Computed values

| Crystal | Space group | System | Theory | Remark | E_form [eV] |
|---|---|---|---|---|---|
| AlAg2 | #8 | neutral silver vacancy (site 3 of 4), Al-rich limit, 36-atom supercell | OFR2 | doubtful: it includes the strain energy of another functional's geometry | 0.76 |
| Sc4Sb2PS | #10 | neutral sulfur-on-phosphorus antisite defect, 32-atom supercell, referenced to the pure elements | LDA | doubtful: it includes the strain energy of another functional's geometry | -0.95 |
| Sc8Te | P-62m | neutral Sc vacancy (12-fold site), 27-atom cell, Sc-rich | r2SCAN+D3(BJ)-ATM+SOC | doubtful: it includes the strain energy of another functional's geometry | 2.11 |
| InGa4Te7 | Pmn21 | neutral Ga-on-Te antisite (site 4 of 4), 24-atom cell, from the pure elements | r2SCAN | - | 1.04 |
| Ga5HfSc2 | #107 | neutral gallium-on-hafnium antisite defect, 64-atom supercell, referenced to the pure elements | vdW-DF3-opt2 | doubtful: it includes the strain energy of another functional's geometry | 0.97 |
| Hf2Nb4CN5 | P3m1 | neutral N vacancy (site 4 of 5), 48-atom cell, from the pure elements | r2SCAN | - | 3.17 |
| Pb3Zr5Se | #193 | neutral zirconium-on-lead antisite defect, 36-atom supercell, referenced to the pure elements | PBEsol | - | 1.69 |
| Zn5CdMg2O8 | #160 | neutral cadmium self-interstitial, 48-atom supercell, referenced to the pure elements | PET-OMat-S (machine-learned potential) | - | 3.39 |
| AlGa3NP3 | #156 | neutral gallium self-interstitial, 32-atom supercell, referenced to the pure elements | HSE06 | doubtful: it includes the strain energy of another functional's geometry | 2.06 |
| Cd3ZnS2Te2 | Pm | neutral Cd vacancy (site 1 of 3), 32-atom cell, from the pure elements | r2SCAN | - | 3.45 |
| AgSn5 | Fmmm | neutral Ag-on-Sn antisite (site 2 of 3), 24-atom cell, Sn-rich | rev-vdW-DF2 | doubtful: it includes the strain energy of another functional's geometry | -0.85 |
| PtSnS4 | #164 | neutral interstitial hydrogen atom, 36-atom supercell, referenced to the pure elements | rev-vdW-DF2 | - | 0.79 |
| InAg2BaSe4 | #121 | neutral barium vacancy, 32-atom supercell, referenced to the pure elements | PET-OMAD-S (machine-learned potential) | - | 5.94 |
| ZrCo6Si4 | #187 | neutral silicon-on-cobalt antisite defect (12-fold site), 33-atom supercell, referenced to the pure elements | PBEsol | - | 0.95 |
| TaCaBa2O6 | #12 | neutral barium self-interstitial, 30-atom supercell, referenced to the pure elements | r2SCAN | - | 0.81 |
| ordered Sn0.25Ge0.75 | #5 | neutral germanium vacancy (site 3 of 5), Sn-rich limit, 36-atom supercell | r2SCAN | - | 2.36 |
| ordered SnS1.75Te0.25 | #6 | neutral tin vacancy (site 4 of 4), 24-atom supercell, referenced to the pure elements | rVV10 | - | 2.74 |
| Mo4VGe3 | #15 | neutral molybdenum vacancy, 32-atom supercell, referenced to the pure elements | PET-MAD-S 1.6 (machine-learned potential) | - | 1.08 |
| Sn2ZrSe6 | #164 | neutral tin-on-zirconium antisite defect, 36-atom supercell, referenced to the pure elements | HSE06+D3(BJ) | doubtful: it includes the strain energy of another functional's geometry | 3.91 |
| Ru4Al3B2 | P4/mmm | neutral C interstitial, 36-atom cell, from the pure elements | HSE06 | doubtful: it includes the strain energy of another functional's geometry | 2.78 |
| SrIr2In9 | P6/mmm | neutral In-on-Ir antisite, 36-atom cell, from the pure elements | r2SCAN+D3(BJ)-ATM+SOC | doubtful: it includes the strain energy of another functional's geometry | 2.32 |
| Rh5Pt | P-62m | neutral Pt vacancy, 36-atom cell, Rh-rich | HSE06 | doubtful: it includes the strain energy of another functional's geometry | 1.76 |
| Ga2AlP3 | Cm | neutral Al interstitial, 36-atom cell, from the pure elements | HSE06 | doubtful: it includes the strain energy of another functional's geometry | 4.58 |
| Zr3TiAs4 | P3m1 | neutral Zr vacancy (site 3 of 3), 32-atom cell, from the pure elements | r2SCAN | - | 3.06 |
| SnZnAg2S2Te2 | #42 | neutral sulfur vacancy, 32-atom supercell, referenced to the pure elements | HSE06 | doubtful: it includes the strain energy of another functional's geometry | 1.64 |
| AlPt2Y | #166 | neutral aluminum-on-platinum antisite defect, 32-atom supercell, referenced to the pure elements | r2SCAN | doubtful: the cell, or its vacuum, may be too small for this result | 1.11 |
| Ga2Au8Mg | #2 | neutral gallium self-interstitial, 33-atom supercell, referenced to the pure elements | PBEsol | - | 0.93 |
| RuCs2Cl2Br4 | #139 | neutral chlorine-on-bromine antisite defect, 36-atom supercell, referenced to the pure elements | SevenNet-0+D3(BJ) (machine-learned potential) | doubtful: it relaxed to a cell whose proportions differ from the given one's by over 8% | -0.28 |
| Cd6S2SeTe3 | #156 | neutral tellurium-on-cadmium antisite defect (site 2 of 6), 36-atom supercell, referenced to the pure elements | r2SCAN+D3(BJ) | - | 2.99 |
| Al2CuPt2MnTi2 | #115 | neutral platinum vacancy (site 2 of 2), 32-atom supercell, referenced to the pure elements | r2SCAN+SOC | - | 3.04 |
| AlB2P3 | #156 | neutral aluminum vacancy (site 2 of 2), 36-atom supercell, referenced to the pure elements | SCAN+rVV10 | doubtful: it includes the strain energy of another functional's geometry | 1.80 |
| BiSb5Se6Te3 | P1 | neutral Se vacancy (site 4 of 6), 30-atom cell, from the pure elements | HSE06+D3(BJ) | doubtful: it includes the strain energy of another functional's geometry | 1.94 |